First-principles data

GeBiInS4, atomically thin sheet by HSEsol (remark: doubtful) => ionization energy 6.5 eV
ordered W0.5Mo0.5O3, atomically thin sheet, strained +2.4% along both in-plane axes by DFT-r2SCAN (remark: doubtful) => ionization energy 8.7 eV
WTe2, sheet by DFT-PBE => ionization energy 4.7 eV
indium monoselenide (InSe), atomically thin sheet by DFT (LDA) => ionization energy 5.6 eV
CoIrCl6, sheet, +1.5% biaxial strain in its plane by TPSS => ionization energy 6.5 eV
lead(II) oxide (PbO), atomically thin sheet, with the lattice vectors of SnO by DFT (LDA) (remark: doubtful: it relaxed to a cell whose proportions differ from the given one's by over 8%) => ionization energy 5.3 eV
In3GaS4, sheet, -0.5% biaxial strain in its plane by HSE03 (remark: doubtful) => ionization energy 6.9 eV
ordered In0.5Ga0.5Se, atomically thin sheet by DFT-r2SCAN (remark: doubtful) => ionization energy 6.1 eV
SnSiS2Se2, atomically thin sheet by DFT (LDA) (remark: doubtful) => ionization energy 6.2 eV
Ga4SeS5, sheet, on the lattice of Sc4SeS5 by PBEsol0 (remark: doubtful) => ionization energy 7.0 eV
RuNiCl6, atomically thin sheet, strained +0.5% along both in-plane axes by RPBE => ionization energy 6.2 eV
Hf3ZrSe4Te4, atomically thin sheet, strained +1.5% along both in-plane axes by DFT-HSE06 => ionization energy 5.2 eV
B2PN, atomically thin sheet, strained +1.5% along both in-plane axes by HSE03 => ionization energy 5.5 eV
germanium selenide (GeSe), atomically thin sheet, uniaxial strain of +1.6% parallel to the shortest primitive vector by WC => ionization energy 4.4 eV
ordered GeS0.5Se0.5, atomically thin sheet by HSE06@PBE => ionization energy 5.1 eV
ordered Cd0.5Zn0.5I2, atomically thin sheet by rSCAN => ionization energy 6.6 eV
GeBiSbTe4, atomically thin sheet, uniaxial strain ε_yy = +2%, y in-plane and ⊥ shortest lattice vector by DFT-PBEsol (remark: doubtful) => ionization energy 5.3 eV
GeBi2Se2Te2, atomically thin sheet by DFT-PBEsol (remark: doubtful) => ionization energy 5.8 eV
SnGeSb4Te8, sheet, +2% uniaxial strain along a shortest lattice vector by rev-vdW-DF2 => ionization energy 4.9 eV
BiSb3Te6, atomically thin sheet by PW91 => ionization energy 5.1 eV
Li3InGa2S6, atomically thin sheet by r²SCAN+rVV10 => ionization energy 7.3 eV
SnPtS2Se2, atomically thin sheet by DFT (LDA) => ionization energy 6.1 eV
ordered SnS1.5Se0.5, atomically thin sheet, strained +3% along both in-plane axes by rSCAN (remark: doubtful) => ionization energy 6.8 eV
titanium disulfide (TiS2), atomically thin sheet by MS2 => ionization energy 7.1 eV